a-InGaZnO$_4$ (cooling rate 3 K/ps), O atom (neighbours Ga at 1.88 Å (which has 3 O), Ga at 1.89 Å (4 O), In at 2.16 Å (5 O); 2.55 Å from the defect) at interstitial H (charge -1; as H on metal; nearest metals Ga at 1.6 Å, In at 2.1 Å, Zn at 2.6 Å, Zn at 3.2 Å and Zn at 3.3 Å) / LAK ΔSCF on r2SCAN geometries (remark: not checked against measurements; a learned potential made the glass; usually not the lowest form at this charge; includes a lasting rearrangement of the glass; without the cell's charged background, about 0.2 eV higher per unit of positive charge) / core-level O 1s binding-energy shift (relative to its element's mean in the defect-free film) 0.03 eV
OH-terminated amorphous SiO$_2$ (4.1 OH nm⁻²), O atom (in a molecule with no bond to the surface; bonded to H and C; donating an H bond to O) of intact adsorbed hexafluoroacetylacetone (enol), coverage = 0.69/nm2 / r2SCAN ΔSCF on r2SCAN+rVV10 geometries (remark: not checked against measurements; one small patch, and a learned potential made the glass; the surface is metastable, as it has a lower form) / core-level O 1s binding-energy shift (relative to O bonded to H and C in gaseous Hhfac) -0.45 eV / initial-state part of the O 1s shift (relative to O bonded to H and C in gaseous Hhfac) 0.22 eV / final-state (screening) part of the O 1s shift (relative to O bonded to H and C in gaseous Hhfac) -0.67 eV